| formula | space group | method | result |
|---|---|---|---|
| Ta2NiS6 (tantalum nickel sulfide) | P-3m1, No. 164 | r2SCAN+rVV10 | shear elastic modulus 30 GPa; Young's modulus (Y) 76 GPa |
| Tl6Ti2O6S | C2/m, No. 12 | DFT-r2SCAN | dn_avg/dP 114.02 10⁻³ per GPa; max. stress optical coefficient (SOC) 73.22 per TPa; maximum acousto-optic figure of merit M_2 for longitudinal waves 587.52 10⁻¹⁵ s³/kg; largest Brillouin scattering figure of merit n⁷p²/ρv 3631.9 10⁻⁹ m² s/kg |
| Sn2As5 (tin arsenide) | C2/m, No. 12 | DFT-r2SCAN | net magnetic moment μ 0.00 μB/atom |
| Tb2MnO4(PO4) | I-4m2 | r2SCAN+rVV10 | ΔE_f -3.03 eV atom⁻¹ |